At the r2SCAN level, KRbSn2O3 in R-3m shows an average volume per atom of 22.4 A^3/atom.

According to PBEsol, LuYAl2O6 in P4/mmm (at 6 GPa) has an average volume per atom of 9.7 A^3/atom.

At the PBE level, Ga2NP in P-4m2 (-3.6% [100] uniaxial strain) shows a lowest zone-center optical phonon frequency (negative if imaginary) of 124.8 cm-1.

According to SevenNet-l3i5 (machine-learned potential), Sc5AlN6 in C2/m ((001) in-plane biaxial strain of +2%, no out-of-plane cell relaxation) has a total energy per atom referenced to zero strain of 13.46 meV per atom and an average in-plane stress (tensile positive) of 9.325 GPa.